Simulation summary

Compound	Space group	System	experimental value	Theory	Remark	Result
(110)-oriented MnZn surface	Pm3̄m, cubic	d_slab = 10.4 Å	-	PBEsol	-	vacuum work function 4.77 eV
AgAl	P6̄m2, hexagonal	biaxially strained by +0.8% in the (0001) plane	-	PBEsol	doubtful	DOS within ~0.4 eV of EF 0.252 states/eV per atom
Ta₂O₅ (tantalum pentoxide)	Cmmm, orthorhombic	(010)-oriented surface, d_slab = 6.5 Å	Ta2O5 (phase not stated): electron affinity 3.3 eV	RPBE	-	electron affinity χ 3.43 eV
CuCrHfSe₄	P2/m, monoclinic	neutral Cu-on-Cr antisite, 28-atom simulation cell	-	PBEsol	-	average outward movement of the atoms coordinating the defect site 0.034 Å; maximum displacement of a host atom from its unrelaxed position 0.268 Å
SnSiO4	C2	-	-	LAK	-	theoretical Eg 3.21 eV
ordered Mg₀.₅Zn₀.₅O	R3̄m, rhombohedral	-	-	SevenNet-0 (machine-learned potential)	-	ΔHf -2.04 eV/atom
chalcopyrite CuInSe2	I-42d	(110) surface, 6.1 Å film	-	LDA	doubtful: it includes the strain energy of another functional's geometry	surface formation energy 0.57 J m⁻²
Co2NiCu2	Immm	-	-	r2SCAN	-	net magnetic moment μ 0.78 Bohr magnetons per atom
ordered Bi₂S₁.₅Se₁.₅	C2/m, monoclinic	-	-	PBE+D3(BJ)	-	theoretical direct band gap 0.288 eV
(100)-oriented ordered Hf₀.₅Ti₀.₅Si surface	Pmn2₁, orthorhombic	d_slab = 5.6 Å	-	PBE	-	surface formation energy 1.86 J m⁻²
LiCaSn	P6̄m2, hexagonal	Ni-for-Li substitution (3-fold site), 1-in-12 replacement	-	PBEsol	-	DOS within ~0.4 eV of EF 0.501 states/eV per atom
BiSb₃Se₄Te₂	Pm, monoclinic	isolated sheet, 1L	-	SevenNet-l3i5+D3(BJ) (machine-learned potential)	-	ΔHf -0.16 eV/atom
PbMg₂I₆	Cm, monoclinic	-	-	PET-OMat-S+D3(BJ) (machine-learned potential)	-	volume per atom 35.8 A^3/atom
hexagonal pentatantalum trisilicide	-	neutral N interstitial, 32-atom host supercell, Ta-rich regime	-	PET-OMat-S (machine-learned potential)	-	E_form -2.79 eV
HfZr₂N₃	I4/mmm, tetragonal	-	-	r2SCAN	-	DOS within ~0.4 eV of EF 0.283 states/eV per atom
InAlNSb	R3m, rhombohedral	neutral vacancy on the In sublattice, 28-atom simulation cell	-	PBEsol	-	DOS within ~0.4 eV of EF 0.193 states/eV per atom